According to r²SCAN, a neutral missing cobalt atom in Fe3Co4Ga (space group P4/mmm, no. 123) has a change in net magnetic moment per vacancy of -2.83 Bohr magnetons.

At the r²SCAN level, a neutral missing oxygen atom in Mg3HgO4 (space group Pmn21, no. 31) shows a change in net magnetic moment per vacancy of 0.00 Bohr magnetons.

According to r²SCAN, a neutral Nb vacancy in Ba3CdNb2O9 (space group P-3m1) has a change in net magnetic moment per vacancy of 1 Bohr magnetons.

According to r²SCAN, a neutral missing oxygen atom in CaCdO2 (space group R-3m, no. 166) has a change in net magnetic moment per vacancy of 0.00 Bohr magnetons.

According to r²SCAN+U, a neutral missing vanadium atom in VSbO5 (space group C2/c, no. 15) has a change in net magnetic moment per vacancy of 1 Bohr magnetons.

At the r²SCAN level, a neutral N vacancy in Ca4N2S (space group Pnma) shows a change in net magnetic moment per vacancy of 1 Bohr magnetons.

According to r²SCAN, a neutral missing oxygen atom in β-bismuth tetratitanate has a change in net magnetic moment per vacancy of 0.00 Bohr magnetons.

According to r²SCAN, a neutral missing nitrogen atom in Y4TiN5 (space group I4, no. 79) has a change in net magnetic moment per vacancy of 0.00 Bohr magnetons.

At the r²SCAN level, a neutral missing gallium atom in zinc-blende gallium monophosphide shows a change in net magnetic moment per vacancy of 1.96 Bohr magnetons.

According to r²SCAN, a neutral Zn vacancy in CdZn3S4 (space group P-43m) has a change in net magnetic moment per vacancy of 1.54 Bohr magnetons.

At the r²SCAN level, a neutral O vacancy in Zn3Ta2O8 (space group C2/c) shows a change in net magnetic moment per vacancy of 0.00 Bohr magnetons.

According to r²SCAN+rVV10, a neutral Si vacancy in Rb2SiS3 (space group C2/m) has a change in net magnetic moment per vacancy of 0.00 Bohr magnetons.

According to r²SCAN, a neutral missing niobium atom in M-gadolinium orthoniobate has a change in net magnetic moment per vacancy of 1 Bohr magnetons.

At the r²SCAN level, a neutral missing silver atom in Ag2GaBS4 (space group I-4, no. 82) shows a change in net magnetic moment per vacancy of 0.00 Bohr magnetons.

According to r²SCAN, a neutral missing oxygen atom in microcline (KAlSi3O8) has a change in net magnetic moment per vacancy of 0.00 Bohr magnetons.

According to r²SCAN, a neutral missing nitrogen atom in NaRu2GeN (space group Cmcm, no. 63) has a change in net magnetic moment per vacancy of 0.00 Bohr magnetons.

At the PBE0 level, a neutral missing oxygen atom in beta-bismuth orthoarsenate shows a change in net magnetic moment per vacancy of 0.00 Bohr magnetons.

At the r²SCAN+rVV10 level, a neutral missing arsenic atom in K3AsSe3 (space group P213, no. 198) shows a change in net magnetic moment per vacancy of 1 Bohr magnetons.

According to r²SCAN+rVV10, a neutral missing tellurium atom in Sr2Bi2Te5 (space group P-3m1, no. 164) has a change in net magnetic moment per vacancy of 0.00 Bohr magnetons.

At the r²SCAN level, a neutral missing strontium atom in Sr2PdGe (space group Amm2, no. 38) shows a change in net magnetic moment per vacancy of 0.00 Bohr magnetons.

According to r²SCAN, a neutral S vacancy in BiIrS (space group P213) has a change in net magnetic moment per vacancy of 0.00 Bohr magnetons.

According to r²SCAN, a neutral missing oxygen atom in ScIrO4 (space group P21/c, no. 14) has a change in net magnetic moment per vacancy of 1.95 Bohr magnetons.

At the r²SCAN+U level, a neutral missing manganese atom in YMnW2O8 (space group P-1, no. 2) shows a change in net magnetic moment per vacancy of 3 Bohr magnetons.

At the r²SCAN level, a neutral missing antimony atom in NdPdSb (space group P63/mmc, no. 194) (remark: 4f moments left out) shows a change in net magnetic moment per vacancy of 0.00 Bohr magnetons.

According to r²SCAN, a neutral Pd vacancy in MoSi2-type Zr2Pd (space group I4/mmm) has a change in net magnetic moment per vacancy of 0.00 Bohr magnetons.

At the r²SCAN level, a neutral missing oxygen atom in h-thulium manganite (remark: 4f moments left out) shows a change in net magnetic moment per vacancy of 0.00 Bohr magnetons.

At the HSE level, a neutral O vacancy in AgGaO2 (space group Pna21) shows a change in net magnetic moment per vacancy of 0.00 Bohr magnetons.

According to r²SCAN, a neutral missing manganese atom in MnCo2Ga3 (space group P-3m1, no. 164) has a change in net magnetic moment per vacancy of -5.34 Bohr magnetons.

At the r²SCAN level, a neutral Ag vacancy in Ag6SiO4(SO4) (space group I41/amd) shows a change in net magnetic moment per vacancy of 0.00 Bohr magnetons.

At the r²SCAN level, a neutral missing copper atom in CaCu3Se3 (space group R-3, no. 148) shows a change in net magnetic moment per vacancy of 0.00 Bohr magnetons.

According to r²SCAN, a neutral N vacancy in NaCa3VN4 (space group P-1) has a change in net magnetic moment per vacancy of 1 Bohr magnetons.

According to r²SCAN+U, a neutral missing oxygen atom in Li2Cr3SbO8 (space group P63mc, no. 186) has a change in net magnetic moment per vacancy of 0.00 Bohr magnetons.